DFT results

## BaSrMgIn in F-43m
PET-OMat-S (machine-learned potential) results
heat of formation: -0.26 eV/atom

## IrCdRbBr4Cl2 in C2
LAK results
remark: doubtful: it includes the strain energy of another functional's geometry
heat of formation: -1.23 eV/atom

## A15 AuNb3, +3% biaxial strain in the (111) plane
OFR2 results
DOS near EF (about ±0.2 eV): 1.374 states/eV per atom
E_strain: 18.38 meV per atom
average in-plane stress (tensile positive): 5.881 GPa

## BiLi4RbCsSb in Pmm2
MS2 results
atomic volume: 31.5 Å³/atom